Calculations on a Zn atom (bonded to 3 O; to 4 O without the defect; 2.37 Å from the defect) at an O vacancy (charge 0; the missing O was bonded to 1 In and 3 Zn; nearest metals Zn at 1.5 Å, Zn at 2.0 Å, Zn at 2.4 Å, In at 2.5 Å and Zn at 3.1 Å) in indium zinc oxide (amorphous, 1 In per 5 Zn) with HSE06 on r2SCAN geometries (remark: such values missed their lab check; a learned potential made the glass) yield a ⁶⁷Zn NMR quadrupolar coupling parameter C_Q of 39.1 MHz.
With HSE06 hybrid DFT, we obtain for the (Cu_Zn + H_i) complex in ZnO (spin-polarized, total moment 1 μB at charge state +1 and 0 μB at charge state 0) (remark: such values missed their lab check) an emission linewidth at 0 K for hole capture by the 0 charge state of 0.43 eV.
Calculations on the reactant complex of the gas-phase ligand exchange Mo((CH3)3CN)2Cl2 + AlH3 → MoH((CH3)3CN)2Cl + AlH2Cl (multiplicity: singlet) with PBE0-D3(BJ)//ωB97X-D3(BJ) (remark: not checked against measurements) yield a H − H(separated reactants) at 298 K of -126.2 kJ/mol.
Calculations on a shorted capacitor of wurtzite Al0.67Sc0.33N (0001) between IrO2-ended SrIrO3(001) electrodes (8 cation planes thick, ordered alloy with zigzag chains of the rarer cation, cubic perovskite SrIrO3 strained to fit the film, single domain) with r2SCAN+rVV10 (remark: not checked against measurements) yield a minimum principal strain of the electrode matched to the film (tensile positive) of 0.6 % and an electrode ε1 (higher principal value, matched to film, tensile +) of 5.1 %.
Calculations on a rearranged OH-bearing amorphous Ta2O5 slab with 0.8 Br atoms per nm² in place of OH (1.27 nm^2 surface supercell) with rev-vdW-DF2//r2SCAN+rVV10 (remark: one patch of a glass that a learned potential made; the starting surface has a lower form) yield a change in the vacuum level from the unmodified surface, with potentials aligned deep in the slab of 0.23 eV.
Calculations on FE Hf0.5Zr0.5O2(001) (Pca2_1) between Si-terminated CoSi2(001) plates with no voltage across them (8 cation planes thick, ordered alloy, fluorite-type CoSi2 strained to fit the film, abrupt single-domain model, polarization counted from cubic fluorite, with 1/2 O added for each outermost cation at its top interface, polarized away from the top interface) with PBEsol on r2SCAN+rVV10 geometries (remark: the same calculation in HSE06 missed its lab check; the electrode is strained by up to 5.1%) yield an electron injection barrier at the electrode from which the polarization points away of 2.20 eV, an electron SBH at the interface on the head side of the polarization vector of 1.46 eV, a φBp at the interface where P points from the electrode into the film of 1.82 eV and a Schottky barrier for holes ΦBp (P toward the contact) of 2.56 eV.
Calculations on the bound F–vacancy pair, with the vacancy on the V site, in V2N (P-31m) with RPBE on rescaled r2SCAN geometries (remark: not checked against measurements) yield a log₁₀(N_vac/N_host) for a trapped F fraction of 0.5 at T = 100 °C of -28.0, a log₁₀(N_vac/N_host) for a trapped F fraction of 0.5 at T = 400 °C of -15.9 and a log₁₀(N_vac/N_host) for a trapped F fraction of 0.5 at T = 800 °C of -10.2.
With PBE0-D3(BJ)/SMD//B3LYP-D4, we obtain for the aqueous cleavage of the Si-O bond of Si(OSiH3)2(O⁻)-OSiH3 (a cluster model of SiO2 in an alkali) by HF (3 additional explicit water molecules, 1 M etchant, associative mechanism) (remark: this method missed its lab check; the change with temperature is unreliable) a log10 of the Eyring rate constant per bond (s⁻¹) at 80 °C and 1 M etchant of 4.6.
With r2SCAN+rVV10, we obtain for a short-circuited RuAl(110)/Hf0.5Zr0.5O2(001)/RuAl(110) capacitor with a ferroelectric Pca2_1 film (8 cation planes thick, ordered alloy, CsCl-type RuAl strained to fit the film, abrupt single-domain model, polarization counted from cubic fluorite, with 1/2 O added for each outermost cation at its top interface, polarized toward the top interface, at the interface that the polarization points toward) (remark: not checked against measurements; the film reconstructed here) a Zr(film)–Al(electrode) contacts per unit interface area of 5.0 per nm², a min. contact length (film Zr to electrode Al) of 2.92 Å, an avg. contact length, film Zr to electrode Al of 3.02 Å, a Hf(film)–Al(electrode) contacts per unit interface area of 5.0 per nm², a min. contact length (film Hf to electrode Al) of 3.10 Å and an avg. contact length, film Hf to electrode Al of 3.26 Å.
With LAK on r2SCAN geometries, we obtain for a Zn atom (bonded to 4 O; to 3 O without the defect; 2.57 Å from the defect) at interstitial H (charge -1; as a hydroxyl; nearest metals Zn at 2.4 Å, Zn at 2.6 Å, Zn at 2.6 Å, Zn at 2.6 Å and Zn at 2.7 Å) in amorphous Ga-Zn oxide (Ga:Zn = 1:2) (remark: such values missed their lab check; a learned potential made the glass; metals trap two of the electrons, and in HSE06 such forms are almost never as stable as charge +1; includes a lasting rearrangement of the glass) a ⁶⁷Zn NMR quadrupolar coupling parameter C_Q of -29.2 MHz.
With r2SCAN+rVV10, we obtain for one rhenium atom on an unsupported 1H-phase MoSe2 monolayer with one selenium vacancy on the upper side (relaxed adsorption geometry, approach from above) (remark: this method missed its lab check) a z coordinate relative to the sheet's mid-plane of 1.75 Å.
With RPBE on r2SCAN geometries, we obtain for Zn migration by the vacancy mechanism in TaB2 (P6/mmm) (on Ta's site, paired with a vacancy of Ta) (remark: not checked against measurements; an upper bound; activation energies built on it missed their lab check) a migration energy in the (001) plane of 5.13 eV, an upper limit on the migration energy for diffusion in all three dimensions of 7.36 eV and a highest saddle-point energy for solute jumps, relative to the most stable solute–vacancy pair of 0.07 eV.